Calculated properties

Calculations on gas-phase bond cleavage in RuH2(CO)2⁻ yielding RuH(CO)2 + H⁻ with ωB97M-V//ωB97X-D3(BJ) (remark: not checked against measurements) yield a fragmentation energy at 0 K of 3.54 eV.

Calculations on the gas-phase dissociation Mo(EtCp)(CO)(NO)⁻ → Mo(CO)(NO) + EtCp⁻ with ωB97M-V//ωB97X-D3(BJ) (remark: not checked against measurements; the double hybrid and the other functionals disagree; a ground state's spin is unsure) yield a fragmentation energy at 0 K of 4.38 eV.

Calculations on the gas-phase dissociation AlMe(NiPr2)⁺ → Al(NiPr2) + CH3⁺ with ωB97M-V//ωB97X-D3(BJ) (remark: not checked against measurements) yield a fragmentation energy at 0 K of 5.92 eV.

With ωB97M-V//ωB97X-D3(BJ), we obtain for the gas-phase dissociation SiMe3(OtBu)⁺ → SiMe2(OtBu) + CH3⁺ (remark: not checked against measurements) a fragmentation energy at 0 K of 4.78 eV.

With ωB97M-V//ωB97X-D3(BJ), we obtain for the gas-phase dissociation Hf(MeCp)2Me⁻ → Hf(MeCp)2⁻ + CH3 (remark: not checked against measurements) a fragmentation energy at 0 K of 3.40 eV.

With ωB97M-V//ωB97X-D3(BJ), we obtain for the gas-phase dissociation CF3CF=CHF⁻ → CF3CFCF⁻ + H (parent molecule: (Z)-1,2,3,3,3-pentafluoropropene) (remark: not checked against measurements; the ion is twisted about the double bond; the ion is at best metastable) a fragmentation energy at 0 K of 2.08 eV.

Calculations on the gas-phase dissociation SbOBr3⁻ → SbBr3 + O⁻ with ωB97M-V//ωB97X-D3(BJ) (remark: not checked against measurements) yield a fragmentation energy at 0 K of 4.00 eV.

With ωB97M-V//ωB97X-D3(BJ), we obtain for the gas-phase dissociation Hf(NMe2)3(OH)⁻ → Hf(NMe2)2(OH)⁻ + NMe2 (remark: not checked against measurements; more diffuse functions might bind the anion more; the ion is at best metastable) a fragmentation energy at 0 K of 3.17 eV.

With ωB97M-V//ωB97X-D3(BJ), we obtain for the gas-phase dissociation ScCp3⁻ → ScCp2 + Cp⁻ (remark: not checked against measurements) a fragmentation energy at 0 K of 1.86 eV.

Calculations on the gas-phase dissociation Si(O)Me⁻ → SiO + CH3⁻ with ωB97M-V//ωB97X-D3(BJ) (remark: not checked against measurements) yield a fragmentation energy at 0 K of 2.73 eV.

Calculations on the dissociation of Co(CO)3(NO)⁺ into Co(CO)2(NO)⁺ and CO in the gas phase with ωB97M-V//ωB97X-D3(BJ) (remark: not checked against measurements; far from the other functionals; spin-contaminated) yield a fragmentation energy at 0 K of 0.91 eV.

With ωB97M-V//ωB97X-D3(BJ), we obtain for the gas-phase dissociation Ga(Me-amd)⁺ → Ga⁺ + Me-amd (Me-amd: N,N'-dimethylacetamidinato) (remark: not checked against measurements) a fragmentation energy at 0 K of 2.20 eV.

With ωB97M-V//ωB97X-D3(BJ), we obtain for the gas-phase dissociation HfH2F⁻ → HfHF + H⁻ (remark: not checked against measurements; spin-contaminated) a fragmentation energy at 0 K of 3.02 eV.

With ωB97M-V//ωB97X-D3(BJ), we obtain for the gas-phase dissociation ZnCpMe⁻ (rearranged) → ZnCp + CH3⁻ (remark: not checked against measurements; the ion is at best metastable) a fragmentation energy at 0 K of 2.78 eV.

Calculations on the gas-phase dissociation Ru(NMe2)3⁻ → Ru(NMe2)2 + NMe2⁻ with ωB97M-V//ωB97X-D3(BJ) (remark: not checked against measurements) yield a fragmentation energy at 0 K of 3.11 eV.

Calculations on the CrO2Cl⁻ + NH2 dissociation channel of gas-phase CrO2Cl(NH2)⁻ with ωB97M-V//ωB97X-D3(BJ) (remark: not checked against measurements; unsure, as CCSD(T) disagrees; the double hybrid and the other functionals disagree) yield a fragmentation energy at 0 K of 2.25 eV.

With ωB97M-V//ωB97X-D3(BJ), we obtain for the reaction CoOBr⁺(g, rearranged) → CoO(g) + Br⁺(g) (remark: not checked against measurements; unsure, as CCSD(T) disagrees) a fragmentation energy at 0 K of 5.05 eV.

With ωB97M-V//ωB97X-D3(BJ), we obtain for the gas-phase dissociation IrH(PF3)4⁻ → Ir(PF3)4 + H⁻ (remark: not checked against measurements) a fragmentation energy at 0 K of 3.67 eV.

With ωB97M-V//ωB97X-D3(BJ), we obtain for the gas-phase dissociation SiH2(NSi2H6)⁻ → SiH2 + NSi2H6⁻ (remark: not checked against measurements) a fragmentation energy at 0 K of 2.43 eV.

Calculations on the gas-phase dissociation Nb(OMe)⁺ → Nb⁺ + OCH3 with ωB97M-V//ωB97X-D3(BJ) (remark: not checked against measurements; unsure, as CCSD(T) disagrees; an atom's spin-orbit lowering may be too small) yield a fragmentation energy at 0 K of 4.65 eV.

Calculations on gas-phase bond cleavage in SnOI⁻ yielding SnO + I⁻ with ωB97M-V//ωB97X-D3(BJ) (remark: not checked against measurements) yield a fragmentation energy at 0 K of 1.12 eV.

Calculations on the fragmentation of gaseous YCl3(NH3)⁺ to YCl2(NH3)⁺ and a neutral Cl atom with ωB97M-V//ωB97X-D3(BJ) (remark: not checked against measurements) yield a fragmentation energy at 0 K of 1.23 eV.

Calculations on the gas-phase dissociation BiMe2⁻ → BiMe + CH3⁻ with ωB97M-V//ωB97X-D3(BJ) (remark: not checked against measurements) yield a fragmentation energy at 0 K of 2.66 eV.

Calculations on the gas-phase dissociation Si(OMe)3(OEt)⁺ → Si(OMe)2(OEt) + OCH3⁺ (rearranged) with ωB97M-V//ωB97X-D3(BJ) (remark: not checked against measurements) yield a fragmentation energy at 0 K of 3.07 eV.